Simulation summary

Task: estimate the DFT (PBE) result for tellurium-I.
Answer: calculated bandgap 0.20 eV
In the lab, it shows a band gap of 0.33 eV (hexagonal).

Task: estimate the r2SCAN meta-GGA result for alpha-cadmium sulfate.
Answer: magnetic moment 0.00 μB/atom

Task: estimate the r2SCAN meta-GGA result for KTiCl3 in Pnma.
Answer: ρ_calc 2.49 g/cm³, energy relative to competing phases -7 meV/atom and cohesion energy 3.88 eV per atom

Q: What does r2SCAN meta-GGA give for Ni₂SnTe in P6̄m2?
A: The E_form is -0.22 eV per atom.

Q: What does DFT (PBE) give for LaIrGe in I4₁md?
A: The E_form is -0.83 eV per atom.

Q: What does r2SCAN meta-GGA give for KCuNiSe₂ in I4̄m2?
A: The magnetic moment is 0.00 μB/atom.

Q: What does r2SCAN meta-GGA give for InAsF₆ in R3̄m?
A: The V/N is 15.5 Å³ per atom.

Q: What does r2SCAN meta-GGA give for LuBiO2Cl2 in P4mm?
A: The E_form is -2.35 eV per atom.

Q: What does HSEsol give for MgInAlTe₄ in I4̄?
A: The E_form is -0.64 eV per atom.

Q: What does r2SCAN meta-GGA give for Na₂IrH₇ in Cmcm?
A: The E_form is -0.37 eV per atom.

Task: estimate the PBEsol+DMFT at 600 K result for spinel CoRh₂S₄ (kelvin: 600).
Answer: proportion of states on the magnetic ions at that gap's poorer edge 12 %

Q: What does HSE06 hybrid DFT give for Cs₂GeBr₄ in I4/mmm?
A: The calculated bandgap is 1.79 eV.